- 2H-WS2 (P63/mmc), Zn substituting for W, 1 in 8: HSE06+D3(BJ) (remark: doubtful) total spin magnetic moment of the cell 2 μ_B
- tetragonal Cd3 Mg2 S4 Te1 (I-4m2), point defect Au(Cd) (next to 4 S), substituted fraction x = 1/15: MS0 total spin magnetic moment of the cell 1 μ_B, maximum local spin moment 0.183 μ_B